{"compound": "clean (100) facet of the cubic polymorph of TaN (distorted structure)", "system": "surface Ta atom (bonded to 5 N and H, and to C of the adsorbate; 0.7 Å below the adsorbate-free surface's top heavy atom; one of 2 alike) beside intact adsorbed InMe3, coverage 0.65 per nm²", "method": "RPBE ΔSCF on r2SCAN+rVV10 geometries", "remark": "its lab check passed, but had no case like this; the thin slab distorts; the surface is metastable, as it has a lower form; the slab is probably too thin, so it may be 0.4 eV off; at best metastable, as a reacted form is lower", "Ta 4f7/2 core-level shift with respect to the substrate line [eV]": -0.08}